r2SCAN gives hexagonal Ga$_{3}$IrRh$_{2}$Zr$_{3}$ [P$\bar{6}$2m, no. 189] a nearest neighbours (Ir–Ga) of 2.58 Å, a nearest neighbours (Rh–Ga) of 2.65 Å and a nearest neighbours (Zr–Rh) of 2.79 Å. r2SCAN gives tetragonal GaZnFeMn [I$\bar{4}$m2, no. 119] a nearest neighbours (Mn–Fe) of 2.62 Å and a nearest neighbours (Zn–Ga) of 2.62 Å.